First-principles data

AgS₂Y [P3m1] / HSE06 / unit-cell edge length a: 4.032 Å / length of lattice vector c: 6.675 Å / crystal density: 4.610 g/cm3 / avg. NN distance rNN: 2.578 Å / shortest nearest-neighbor distance: 2.478 Å
CrCs₄Te₄ [I4̄2m], (110) surface plane, 5.3 Å slab / BEEF-vdW / EA: 3.17 eV
Al₂TaZn [P4/mmm], tin at the tantalum position (Sn_{Ta}), substitution level 1/8 / r2SCAN / density of states within about 0.4 eV of the Fermi energy: 0.366 states/eV per atom
Au₄GaSc₂Zn [R3̄m] / HISS / density of states within about 0.2 eV of the Fermi energy: 0.354 states/eV per atom
layered LiMoO₂ [R3̄m] / HISS / density of states within about 0.4 eV of the Fermi energy: 0.198 states/eV per atom
FH₁₁La₄ [Cm] / LDA / harmonic average of the effective mass of holes over crystal directions: 0.250 m_e
Ag₄Ca₅Pd [P4/mmm], (101) surface plane, 3.5 Å slab / HISS / calculated bandgap energy: 0.00 eV
CoIrNi₂Sc₄ [R3̄m] / HSE06 (remark: doubtful: it includes the strain energy of another functional's geometry) / formation enthalpy: -0.60 eV per atom
BrF₆HgP [P1], 2D sheet, 2-layer slab / LDA (remark: doubtful) / ionization potential (IP): 10.20 eV
Ba₂BiNSr [P2/m], silicon at the bismuth position (Si_{Bi}), substitution level 1/6 / r2SCAN (remark: doubtful) / net magnetic moment of the simulation cell (spin only): 0.250 μB / max. atomic spin moment ms: 0.048 μB
MgI2 [R-3m], sheet, 2 layers / r2SCAN+D3(BJ) / cleavage energy: 0.20 J/m²
BiSb₃Te₆ [Pm] / PET-OMat-S+D3(BJ) (machine-learned potential) / bulk elastic modulus: 30 GPa; vs measured: Bi0.5Sb1.5Te3 (alloy, R-3m): bulk modulus 43.7 GPa (initial sample before powdering, 4 mass% excess Te, ultrasonic)
MoPd2Au2 [P-3m1], (10-10) surface, 7.2 Å film / HSE06 / density of states within about 0.2 eV of the Fermi energy: 0.491 states/eV per atom
Cu₄InSb [F4̄3m], cadmium at the antimony position (Cd_{Sb}), substitution level 1/4 / r2SCAN (remark: doubtful) / substitution energy E_sub: -0.88 eV
Co₃Ni₂Ru₂ [Cm], (010) surface plane, 8.9 Å slab / r2SCAN / magnetization M: 1.49 μ_B/atom
Ga7N3As4 [R3] / PET-OMAD-S (machine-learned potential) / Hill shear modulus: 55.65 GPa / modulus of elasticity (Hill average): 140.5 GPa / elastic tensor component C11: 185.4 GPa / elastic tensor component C12: 60.85 GPa / elastic tensor component C13: 47.80 GPa / elastic tensor component C33: 201.2 GPa
AgBr₄Cs₂Li [P4mm] / r2SCAN+D3(BJ) / me*: 0.35 m_e
CsMnCl3 [Pm-3m], Sr substituting for Mn, 1 in 8 / PBEsol+DMFT / largest persistent d-electron local moment in the paramagnet: 4.871 μB / maximum instantaneous local moment of a d shell: 4.884 μB
AgF₄Rh [P2₁/c], neutral rhodium vacancy (V_{Rh}), 24 atoms per supercell / DD-PBE0 / calculated largest eigenvalue gap in the neighborhood of the Fermi level: 0.640 eV / calculated energy of the lowest unoccupied state relative to the highest occupied state: 0.513 eV / net magnetic moment of the simulation cell (spin only): 1 μB / max. atomic spin moment ms: 0.704 μB
AgCu2PS4 [Pmn21], Pd substituting for Cu, 1 in 8 / HSE06 / calculated energy of the lowest unoccupied state relative to the highest occupied state: 1.139 eV / net magnetic moment of the simulation cell (spin only): 1 μB / max. atomic spin moment ms: 0.603 μB
MgOY₃ [C2/m], carbon at the oxygen position (C_{O}), substitution level 1/7 / HSE06 / density of states within about 0.4 eV of the Fermi energy: 0.453 states/eV per atom
Pd₂SnSr₅ [Fmmm], lead at the tin position (Pb_{Sn}), substitution level 1/4 / HSE06 / density of states within about 0.4 eV of the Fermi energy: 0.488 states/eV per atom
O₈Ti₃Zr [Cm] / SevenNet-l3i5 (machine-learned potential) / formation enthalpy: -3.10 eV per atom
GeTa [P2₁3], (001) surface plane, 5.1 Å slab / HSE06 / work function: 4.02 eV